DFT results

| Compound | Symmetry | Case | Functional | Lattice constant a [Å] | Lattice constant b [Å] | Lattice constant c [Å] | Density [g/cm³] | Mean distance to the nearest neighbour [Å] | Shortest distance from Al to its first shell of neighbours [Å] |
|---|---|---|---|---|---|---|---|---|---|
| Co₂PtNiAlSi | #24 | -1% biaxial strain in the (100) plane | r²SCAN | 5.463 | 5.421 | 10.70 | 8.941 | 2.306 | 2.333 |